Calculated properties

When C$_{14}$H$_{12}$BBrF$_{4}$O$_{2}$ (space group P$\bar{1}$) is calculated with r²SCAN+rVV10, the electrons per atom (filled shells, O 2p) is 4.3, the band centre from the valence band top (filled shells, O 2p) is -3.25 eV, the electrons per atom (filled shells, Br 4p) is 4.3, the band centre from the valence band top (filled shells, Br 4p) is -3.80 eV, the electrons per atom (filled shells, F 2p) is 5.6 and the band centre from the valence band top (filled shells, F 2p) is -3.27 eV. When Ba4RhS (space group C2/m) is calculated with r²SCAN+rVV10, the electrons per atom (filled shells, Ba 5p) is 6.0, the band centre from the Fermi level (filled shells, Ba 5p) is -14.22 eV, the electrons per atom (filled shells, Rh 4d) is 9.1, the band centre from the Fermi level (filled shells, Rh 4d) is -1.85 eV, the electrons per atom (filled shells, S 3p) is 5.5 and the band centre from the Fermi level (filled shells, S 3p) is -3.75 eV. We ran r2SCAN on Ru$_{4}$LuB$_{4}$ (space group I4$_{1}$/acd) and found that its electrons per atom (filled shells, Lu 5d) is 2.0, its band centre from the Fermi level (filled shells, Lu 5d) is -3.14 eV, its electrons per atom (filled shells, Lu 4f) is 14, its band centre from the Fermi level (filled shells, Lu 4f) is -4.42 eV, its electrons per atom (filled shells, Ru 4d) is 7.2 and its band centre from the Fermi level (filled shells, Ru 4d) is -2.89 eV. When Au$_{3}$Y$_{2}$Si (space group Fmmm) is calculated with r2SCAN, the electrons per atom (filled shells, Y 4d) is 2.1, the band centre from the Fermi level (filled shells, Y 4d) is -2.76 eV, the electrons per atom (filled shells, Au 5d) is 9.6, the band centre from the Fermi level (filled shells, Au 5d) is -5.02 eV, the electrons per atom (filled shells, Si 3p) is 3.3 and the band centre from the Fermi level (filled shells, Si 3p) is -2.96 eV. We ran r²SCAN+rVV10 on YbKGeSe$_{4}$ (space group P2$_{1}$) and found that its electrons per atom (filled shells, K 3p) is 6.0, its band centre from the Fermi level (filled shells, K 3p) is -13.39 eV, its electrons per atom (filled shells, Yb 5d) is 1.8, its electrons per atom (filled shells, Yb 4f) is 13.4, its band centre from the Fermi level (filled shells, Yb 4f) is -1.48 eV and its electrons per atom (filled shells, Ge 4s) is 1.2. We ran r²SCAN+rVV10 on BiSnY$_{4}$N (space group Cmcm) and found that its electrons per atom (filled shells, Y 4d) is 1.9, its band centre from the Fermi level (filled shells, Y 4d) is -2.59 eV, its electrons per atom (filled shells, Sn 5s) is 1.3, its band centre from the Fermi level (filled shells, Sn 5s) is -7.76 eV, its electrons per atom (filled shells, Sn 5p) is 3.3 and its band centre from the Fermi level (filled shells, Sn 5p) is -2.25 eV. When CuK$_{5}$O$_{2}$Se (space group P4/mmm) is calculated with r²SCAN+rVV10, the electrons per atom (filled shells, Se 4p) is 5.3 and the band centre from the valence band top (filled shells, Se 4p) is -1.51 eV. When In$_{3}$NiBa (space group I4mm) is calculated with r2SCAN, the electrons per atom (filled shells, In 5p) is 2.3 and the band centre from the Fermi level (filled shells, In 5p) is -2.38 eV. When MnLiCsTe$_{2}$ (space group I$\bar{4}$m2) is calculated with r²SCAN+rVV10, the electrons per atom (filled shells, Te 5p) is 5.1 and the band centre from the valence band top (filled shells, Te 5p) is -1.71 eV. When VCeCa$_{2}$O$_{6}$ (space group P2$_{1}$/c) is calculated with r²SCAN+U, the electrons per atom (filled shells, O 2p) is 5.0 and the band centre from the valence band top (filled shells, O 2p) is -3.05 eV. We ran r2SCAN on Sn$_{3}$In$_{2}$Sr (space group C2/c) and found that its electrons per atom (filled shells, In 5s) is 1.4, its band centre from the Fermi level (filled shells, In 5s) is -4.95 eV, its electrons per atom (filled shells, In 5p) is 1.9, its band centre from the Fermi level (filled shells, In 5p) is -3.15 eV, its electrons per atom (filled shells, Sn 5s) is 1.6 and its band centre from the Fermi level (filled shells, Sn 5s) is -6.88 eV. When Ga$_{3}$V$_{4}$Sc$_{2}$C$_{3}$ (space group C2/c) is calculated with r2SCAN, the electrons per atom (filled shells, Ga 4p) is 2.5, the band centre from the Fermi level (filled shells, Ga 4p) is -3.47 eV, the electrons per atom (filled shells, C 2p) is 3.3 and the band centre from the Fermi level (filled shells, C 2p) is -4.03 eV. We ran r²SCAN+rVV10 on C$_{7}$H$_{8}$N$_{2}$S (space group P2$_{1}$/c) and found that its electrons per atom (filled shells, S 3p) is 3.7 and its band centre from the valence band top (filled shells, S 3p) is -3.72 eV. We ran r2SCAN on Ag$_{2}$PtSc$_{3}$ (space group P4/mmm) and found that its electrons per atom (filled shells, Sc 3d) is 1.8, its band centre from the Fermi level (filled shells, Sc 3d) is -2.21 eV, its electrons per atom (filled shells, Pt 5d) is 9.0, its band centre from the Fermi level (filled shells, Pt 5d) is -3.87 eV, its electrons per atom (filled shells, Ag 4d) is 9.7 and its band centre from the Fermi level (filled shells, Ag 4d) is -5.35 eV. When BiZnCs$_{2}$H (space group P2$_{1}$/m) is calculated with r²SCAN+rVV10, the electrons per atom (filled shells, Cs 5p) is 6.0, the band centre from the valence band top (filled shells, Cs 5p) is -9.49 eV, the electrons per atom (filled shells, Zn 3d) is 10, the band centre from the valence band top (filled shells, Zn 3d) is -6.87 eV, the electrons per atom (filled shells, Bi 6s) is 1.8 and the band centre from the valence band top (filled shells, Bi 6s) is -9.79 eV. When Ga$_{2}$CuSe$_{4}$ (space group I$\bar{4}$2m) is calculated with r2SCAN, the electrons per atom (filled shells, Cu 3d) is 9.6, the band centre from the Fermi level (filled shells, Cu 3d) is -2.04 eV, the electrons per atom (filled shells, Ga 4s) is 1.0, the band centre from the Fermi level (filled shells, Ga 4s) is -7.30 eV, the electrons per atom (filled shells, Ga 4p) is 1.7 and the electrons per atom (filled shells, Se 4p) is 4.5.